Calculated properties

Compound  Space group  Theory  K_0 [GPa]
tetragonal LuO₈Si₂Ta  I-4, No. 82  DFT-PBEsol  238